Formula; Symmetry; System; Functional; Remark; Result
Ag5Pt7; P2/m; (100) facet, 5.9 Å film; DFT-r2SCAN; -; density of states within about 0.2 eV of the Fermi level 0.936 states/eV per atom
FeSbV; P63/mmc; (11-20) facet, 4.3 Å film; MACE-MPA-0 (machine-learned potential); -; surface energy 0.6 J/m2
LaY2Al9; C2/m; neutral Al vacancy (site 3 of 3), 36-atom cell; DFT-r2SCAN; -; density of states within about 0.4 eV of the Fermi level 0.469 states/eV per atom
Ta4Nb; I4/m; neutral Ta vacancy, 25-atom cell; DFT-PBEsol; -; density of states within about 0.4 eV of the Fermi level 1.304 states/eV per atom
P3SSe4Y8; R-3m; Sc_Y (next to 2 P, 1 S and 3 Se), 1 in 16; DFT (LDA); -; density of states within about 0.4 eV of the Fermi level 0.360 states/eV per atom
Mo3N4Zr3; R32; Hf_Zr, 1 in 12; SevenNet-l3i5 (machine-learned potential); -; substitution energy -0.1 eV
Nb3Ti3Zr; -; (001)-oriented film, about 15 Å thick (on the ordered crystal's own axes); DFT-HSE06; -; theoretical band gap 0.0 eV
Co5MnTi4; P4/mmm; (110) facet, 8.3 Å film; DFT-r2SCAN; doubtful; theoretical band gap 0.0 eV